VMo4 (R-3m) by r2SCAN meta-GGA → unscreened free-electron (Drude) plasma energy 7.15 eV, minimum unscreened plasma energy over polarizations 7.07 eV, lowest volume plasmon energy Ep 11.12 eV, negative of the ratio of the real to the imaginary part of the permittivity at 633 nm 0.02, solar absorptivity of the opaque material 34 %, visible light transmittance of a 10 nm film 14 %
Li₃Ni(CO₃)(PO₄) (P2₁/m, #11) by HSE06 hybrid DFT → calculated minimum vertical gap between the valence and conduction bands 5.66 eV
HgInUCl₆ (P-31c, #163) by r²SCAN+rVV10 → 5d orbital population per Hg atom (occupied states) 10, DOS-weighted average of E − E_VBM over occupied Hg 5d states -4.26 eV, 5s orbital population per In atom (occupied states) 1.9, DOS-weighted average of E − E_VBM over occupied In 5s states -2.52 eV, 5p orbital population per In atom (occupied states) 0.6, 6d orbital population per U atom (occupied states) 2.4
Cr6AlSi (Pm-3) by r2SCAN meta-GGA → Im ε_inter at ħω = 3 eV 24, Im ε_inter at ħω = 5 eV 9.9
Ba₄Pt (Cmce, #64) by r²SCAN+rVV10 → net spin moment with SOC 0.19 μB per formula unit
SrNiCoF6 (P-31c) by r²SCAN+U → K/G 2.83, longitudinal wave velocity 5.21 km s⁻¹, transverse wave speed cT 2.55 km s⁻¹, vm 2.87 km s⁻¹, Debye temperature 353 K, minimal lattice thermal conductivity (k_min) 0.98 W/m-K
Ni2CuZn (Cm) by r2SCAN meta-GGA → mean net atomic charge of Ni from Bader analysis -0.12 e, mean net atomic charge of Cu from Bader analysis -0.01 e, mean net atomic charge of Zn from Bader analysis 0.26 e
Zr₅Pd₄Zn (P4/mmm, #123) by r2SCAN meta-GGA → minimum Zr–Pd interatomic distance 2.86 Å, minimum Zr–Zn interatomic distance 2.89 Å